First-principles data

## rhombohedral RbNa2AlH6 (R3, no. 146)
DFT-r2SCAN results
electron mass (in the ab plane): 0.54 m_e
electron mass (along c): 0.49 m_e

## monoclinic Pr3OsI3 (P2_1/m, no. 11)
r2SCAN+rVV10 results
electron mass (along b): 0.51 m_e
electron mass (at 2° from the normal to the bc plane): 2.1 m_e
electron mass (at 2° from c): 5.8 m_e

## monoclinic K2LaBiO4 (P2/m, no. 10)
DFT-r2SCAN results
electron mass (along b): 0.30 m_e
electron mass (at 3° from [101]): 0.79 m_e
electron mass (along [10−1]): 8.7 m_e

## monoclinic MgSnSi2O6 (C2/c, no. 15)
DFT-r2SCAN results
electron mass (at 15° from c): 0.71 m_e
electron mass (along b): 1.2 m_e
electron mass (at 15° from the normal to the bc plane): 3.0 m_e

## monoclinic SrCuScS3 (P2_1/m, no. 11)
DFT-r2SCAN results
electron mass (along b): 0.37 m_e
electron mass (at 2° from a): 0.53 m_e
electron mass (at 2° from the normal to the ab plane): 12 m_e

## orthorhombic YCmZr2O7 (Imma, no. 74)
DFT-r2SCAN results
electron mass (along a): 0.71 m_e
electron mass (along c): 0.71 m_e
electron mass (along b): 0.73 m_e

## orthorhombic CsSm2CuS4 (Cmcm, no. 63)
r2SCAN+rVV10 results
electron mass (along a): 0.30 m_e
electron mass (along b): 0.98 m_e
electron mass (along c): 1.8 m_e

## Na3Tm2BiTe6 (C2/m)
r2SCAN+rVV10 results
electron mass (at 8° from [101]): 0.66 m_e
electron mass (along b): 0.96 m_e
electron mass (at 10° from [10−1]): 0.99 m_e

## monoclinic Na2SrCdF6 (P2_1/c, no. 14)
DFT-r2SCAN results
electron mass (at 2° from the normal to the ab plane): 0.59 m_e
electron mass (across that direction): 0.58 m_e

## CsLiTcBr6 (P312)
r2SCAN+rVV10 results
electron mass (in the ab plane): 6.1 m_e

## trigonal CsRbB2Br8 (P-3, no. 147)
r2SCAN+rVV10 results
electron mass (in the ab plane): 0.51 m_e
electron mass (along c): 0.58 m_e

## orthorhombic Ca2PaN3 (Immm, no. 71)
DFT-r2SCAN results
electron mass (along b): 0.63 m_e
electron mass (along a): 0.84 m_e
electron mass (along c): 1.7 m_e

## triclinic C7H8N6O2S (P-1, no. 2)
r2SCAN+rVV10 results
electron mass (at 6° from a): 4.1 m_e
electron mass (at 15° from the normal to the ac plane): 12 m_e

## α-zirconium chloronitride (Pmmn, no. 59)
r2SCAN+rVV10 results
electron mass (along b): 0.35 m_e
electron mass (along a): 0.42 m_e

## Sb6O13 (Imm2)
DFT-r2SCAN results
electron mass (along a): 0.39 m_e
electron mass (along c): 0.54 m_e
electron mass (along b): 0.66 m_e

## monoclinic NaTlRaO3 (C2/c, no. 15)
DFT-r2SCAN results
electron mass (along b): 0.30 m_e
electron mass (along c): 0.34 m_e
electron mass (normal to the bc plane): 0.37 m_e